Computed values

BN, recoiling N atom, hexagonal BN structure, bonded to 3 B, 192-atom cell at 0 K, at r2SCAN+rVV10's lattice, kicked about 3° off [0001], 88° from pointing at a bonded neighbour, on a line that passes 0.2 Å from the B atom 3.2 Å ahead, one trajectory after a recoil of 32.6 eV / r2SCAN molecular dynamics / excess potential energy over the defect-free crystal at t = 25.64 fs 19.91 eV / excess potential energy over the defect-free crystal at t = 39.73 fs 20.88 eV / excess potential energy over the defect-free crystal at t = 58.74 fs 23.01 eV / excess potential energy over the defect-free crystal at t = 87.69 fs 20.46 eV / excess potential energy over the defect-free crystal at t = 132.08 fs 18.94 eV / excess potential energy over the defect-free crystal at t = 195.69 fs 17.93 eV
α-cristobalite SiO₂(101) with a single-silanol surface concentration of 4.9 × 10¹⁴ cm⁻², reaction O-Si(SiCl3)Cl2* + H2O + NH3 → O-Si(SiCl3)Cl(OH)* + NH3·HCl (co-reactant's ligand exchange; following O-H* + Si2Cl6 → O-Si(SiCl3)Cl2* + HCl; the grafted Si is bonded to one O of the surface; SiCl3 = trichlorosilyl), A_cell = 1.63 nm² / rev-vdW-DF2//r2SCAN+rVV10 (remark: not checked against measurements) / co-adsorption energy of both molecules before reaction, negative if bound -1.23 eV / E(adsorbed products before desorption) − E(separated reactants) -2.16 eV
the gas-phase protolysis Hf(CH3O)(NH2)3 + NH3 → Hf(NH2)4 + CH3OH / transition-state theory with Eckart tunneling on ωB97M-V//ωB97X-D3(BJ) (remark: this method missed its lab check on rates) / log₁₀[k_∞(100 °C)/(cm³ molec⁻¹ s⁻¹)] -19.6 / log₁₀[k_∞(200 °C)/(cm³ molec⁻¹ s⁻¹)] -18.0 / log₁₀[k_∞(300 °C)/(cm³ molec⁻¹ s⁻¹)] -17.1 / log₁₀[k_∞(400 °C)/(cm³ molec⁻¹ s⁻¹)] -16.5
a-In-Zn-O (cation ratio In:Zn = 1:2), Zn atom (with a share of the trapped electrons; neighbours O at 1.90, 1.93, 1.96 and 2.20 Å; nearest metal Zn at 2.92 Å; 2.23 Å from the defect) at an O vacancy (charge 0; the missing O was bonded to 2 In and 2 Zn; nearest metals Zn at 2.1 Å, Zn at 2.2 Å, In at 2.3 Å, In at 2.6 Å and Zn at 3.3 Å) / DFT-r2SCAN (remark: a learned potential made the glass) / change in s-orbital occupation in the atomic sphere relative to the same atom in the defect-free structure 0.04
amorphous In-Ga oxide (In:Ga = 1:1), Ga atom (bonded to 5 O at 1.81 to 2.11 Å), defect-free, quenched sample 7 / DFT-r2SCAN (remark: such values missed their lab check; a learned potential made the glass) / ⁷¹Ga NMR quadrupolar coupling parameter C_Q -31.8 MHz / asymmetry parameter of the nuclear quadrupole interaction 0.60
Si(100)-(2×1):Cl with Cl–Si–Si–Cl dimers, surface Cl atom (with no bond; accepting an H bond from O; 1.0 Å below the adsorbate-free surface's top heavy atom) beside reacted BuPO3H2 (bonded to the surface, from which Cl came loose), adsorbed at an areal density of 0.42/nm² / HSE06 ΔSCF on r2SCAN+rVV10 geometries (remark: its lab check passed, but had no case like this; other products may be lower) / BE(Cl 2p3/2) relative to E_vac of the surface prior to adsorption (single-line experimental calibration) 202.96 eV
amorphous In-Ga-Zn oxide (In:Ga:Zn = 3:2:1), O atom (bonded to 3 Ga at 1.87 to 1.93 Å), defect-free, quenched sample 6 / DFT-r2SCAN (remark: such values missed their lab check; a learned potential made the glass) / C_Q(¹⁷O) 5.62 MHz / asymmetry parameter of the nuclear quadrupole interaction 0.39
bare AlN(10-10), surface Al atom (bonded to 3 N, and to Ru of the adsorbate; 0.2 Å below the adsorbate-free surface's top heavy atom; one of 2 alike) beside adsorbed RuCp2 (with a ligand detached from its metal), coverage 1.08 per nm² / HSE06 ΔSCF on r2SCAN+rVV10 geometries (remark: its lab check passed, but had no case like this; partly dissociated, with a bond stretched by over 18%) / XPS chemical shift of Al 2p3/2 from the substrate component 0.84 eV
HBr-covered rutile TiO₂(110) (5.2 HBr/nm², initially bare), removal of one surface atom as H2O(g), 1.15 nm² slab cell / RPBE//r2SCAN+rVV10 (remark: not checked against measurements; a rebuilt layer, which a real surface needn't reach; an upper bound; sensitive to the slab's thickness) / removal energy at the easiest site found, with any ligands taken from the surface 0.15 eV
Mo5Si3 in I4/mcm, W5Si3-type structure / DFT-r2SCAN / lattice constant a 9.641 Å / lattice parameter c 4.894 Å; vs measured: a = 9.642, c = 4.905 Å (W5Si3 type)
reaction Rh(cod)(Cp)* → Rh(cyclo[CH2CH2CHCHCH2CHCHCH])(Cp)* + H* on Rh(211) precovered with 1.1 (Cp) per nm², 1.78 nm² cell, cod: 1,5-cyclooctadiene / harmonic transition-state theory on r2SCAN+rVV10//rev-vdW-DF2 (remark: the same calculation in rev-vdW-DF2 missed its lab check on clean surfaces' barriers; an adsorbate's ring lies on the surface, and has nearly left its metal; the slab's lower magnetic state isn't used; may be too fast, as any rise to the separated fragments isn't counted) / log10(k_1/s⁻¹), forward step, T = 200 °C 7.0 / log10(k_1/s⁻¹), forward step, T = 300 °C 8.1 / log10(k_1/s⁻¹), forward step, T = 400 °C 8.9
a-InGaZnO (In:Ga:Zn = 3:1:1), O atom (bonded to 2 In and 1 Zn; 3.80 Å from the defect) at an O vacancy (charge 0; the missing O was bonded to 3 In and 1 Zn; nearest metals In at 1.8 Å, In at 2.1 Å, Zn at 2.4 Å, In at 2.4 Å and Ga at 2.9 Å) / HSE06 on r2SCAN geometries (remark: such values missed their lab check; a learned potential made the glass) / C_Q(¹⁷O) 5.54 MHz
a bilayer of GaSe-type GaInS2 (S-Ga-In-S from the bottom) on SnSe2 with its upper layer shifted 1/6 of the cell's long diagonal from AbC CaaC stacking, sites lettered from the bottom, anions in capitals, strained to a common lattice, AbC AbbA is at 1/3 / r2SCAN+rVV10 (remark: not checked against measurements) / energy relative to AbC AbbA stacking 47.77 meV per unit cell / d_int (distance between the layers' facing atomic planes) 3.543 Å / change in electrostatic potential from the bottom vacuum to the top vacuum -306.8 mV
NH₂ adsorbed on Si-terminated TaSi₂(10-12) precovered with 7.9 N per nm², slab cell with a surface area of 1.53 nm² / r2SCAN+rVV10//rev-vdW-DF2 (remark: the same calculation in rev-vdW-DF2 missed its lab check on clean surfaces; the surface itself rearranges; the search may have missed a lower arrangement of the layer; may include a further rebuilding of the surface) / formation energy w.r.t. NH₃(g) + H₂(g) -1.60 eV / E_ads − E_ads(clean surface), positive if weaker -0.24 eV
gaseous SnOF, name: fluorooxotin / binary-encounter-Bethe (BEB) theory on G0W0 levels//ωB97X-D3(BJ) (remark: not checked against measurements) / Maxwell-averaged electron ionisation rate coefficient ⟨σv⟩ at T_e = 2 eV 1e-16 m³/s / Maxwell-averaged electron ionisation rate coefficient ⟨σv⟩ at T_e = 3 eV 1e-15 m³/s / Maxwell-averaged electron ionisation rate coefficient ⟨σv⟩ at T_e = 5 eV 7.3e-15 m³/s / Maxwell-averaged electron ionisation rate coefficient ⟨σv⟩ at T_e = 10 eV 4e-14 m³/s
H₃O⁺ acid hydrolysis of the Si-H bond in Si(SiH₃)(OH)₂-H in aqueous solution (Si cluster model), microsolvated by 3 additional H2O, c(etchant) = 1 mol/L, direct path without an adduct / PBE0-D3(BJ)/SMD//B3LYP-D4 (remark: this method missed its lab check; probably too high, as the hydronium must stay beside the bond) / Δ‡G at 25 °C (greatest increase from the reactants or any preceding local minimum) 104.5 kJ mol⁻¹ / log10 of the Eyring rate constant per bond (s⁻¹) at 25 °C and 1 M etchant -5.5
Mo in Im-3m, Bi dissolved / PBEsol on r2SCAN geometries (remark: the same calculation in r2SCAN missed its lab check on differences between solutes) / equilibrium activation enthalpy of vacancy-assisted diffusion, with its most stable site as the zero of energy 3.88 eV
Zr segregant at the Ti-terminated Ir(111)/TiN(111) coincidence interface, Γ = 1/1.02 atoms/nm², 16:13 interface supercell, twisted by 13.9°, TiN lattice strained 0.8% and 0.8% / DFT-r2SCAN (remark: not checked against measurements; an idealized interface, with no sites tried inside the TiN; the conductor would break within itself first) / solute segregation energy to the free Ir fracture surface relative to a substitutional site in bulk Ir (negative if bound) -0.68 eV
GaN(10-10), with one F on each top Ga and one H on each top N, after adsorbing 2.0 HF per nm², 0.99 nm² cell / RPBE//r2SCAN+rVV10 / change in the vacuum level from the unmodified surface, with potentials aligned deep in the slab 0.14 eV
gas-phase abstraction Pt(CH3)2(cod) + NH2 → Pt(cyclo[CH2CH2CHCHCH2CHCHCH])(CH3)2 + NH3, cod: 1,5-cyclooctadiene / transition-state theory with Eckart tunneling on ωB97M-V//ωB97X-D3(BJ) (remark: not checked against measurements) / high-pressure-limit log₁₀(reaction efficiency per collision) at 100 °C -6.0 / high-pressure-limit log₁₀(reaction efficiency per collision) at 200 °C -5.6 / high-pressure-limit log₁₀(reaction efficiency per collision) at 300 °C -5.3 / high-pressure-limit log₁₀(reaction efficiency per collision) at 400 °C -5.1
wurtzite BeO in P6₃mc, boron interstitial (Bᵢ), +3 charge state, 1 × 10²⁰ defects per cm³, at 300 K within the relaxation time approximation, excluding scattering by free carriers / r2SCAN + T-matrix and Boltzmann transport (remark: this method missed its lab check on dopants that give free carriers; the defect's scattering is probably a little low) / frequency below which phonons contribute 50% of κ_L 6.9 THz / phonon MFP at 50% thermal conductivity accumulation 56 nm
SiH₃SiH₂SiH₂* on acac-precovered NiSi(111) (mixed Ni–Si termination, 1.9 acac ligands/nm²), 1.54 nm² cell, acac: acetylacetonate / rev-vdW-DF2 (remark: this method missed its lab check on clean surfaces) / formation energy w.r.t. SiH₄(g) + H₂(g) -0.93 eV
Si substituting for W at the (211) twin boundary in C11b WSi2, one antisite atom per 0.85 nm² / DFT-PBEsol (remark: not checked against measurements) / segregation energy at the most stable site, relative to a substitutional site in bulk WSi₂ (negative = favorable segregation) -2.16 eV
ordered AlSb₀.₅As₀.₅ in P-4m2, substitutional calcium on the aluminum site (Ca_{Al}), ordered alloy / DD-RSH-CAM (remark: spin-orbit coupling matters here, and is left out; not converged with the cell's size; a lower state may be missing; this method missed its lab check) / trap level E_t − E_v (+/0) 0.13 eV / trap depth E_c − E_t (+/0) 1.29 eV / trap level E_t − E_v (0/−) 0.46 eV / trap depth E_c − E_t (0/−) 0.97 eV